Calculated properties

DFT (r2SCAN) run on amorphous In-Ga-Zn-O (In:Ga:Zn = 2:2:1), Ga atom (with a share of the trapped electrons; neighbours O at 1.83, 1.92 and 1.93 Å; nearest metal In at 2.58 Å; 2.47 Å from the defect) at interstitial H (charge -1; as a hydroxyl; nearest metals Zn at 2.4 Å, Ga at 2.5 Å, In at 2.5 Å, In at 3.0 Å and Ga at 3.2 Å) (remark: such values missed their lab check; a learned potential made the glass; it may ionize in a larger cell; metals trap two of the electrons, and in HSE06 such forms are almost never as stable as charge +1; the sign means little, as η is near 1) finished: gallium-71 quadrupolar coupling C_Q = 22.6 MHz, ηQ = 0.90
DFT (r2SCAN) run on amorphous In-Ga-Zn-O (In:Ga:Zn = 1:2:1), Ga atom (neighbours O at 1.84, 1.85 and 1.92 Å; H at 1.58 Å; nearest metal Zn at 3.00 Å; 1.58 Å from the defect) at interstitial H (charge -1; as H on metal; nearest metals Ga at 1.6 Å, Zn at 2.1 Å, Ga at 2.7 Å, Ga at 3.1 Å and Ga at 3.2 Å) (remark: such values missed their lab check; a learned potential made the glass; usually not the lowest form at this charge; includes a lasting rearrangement of the glass) finished: gallium-71 quadrupolar coupling C_Q = -22.9 MHz, ηQ = 0.82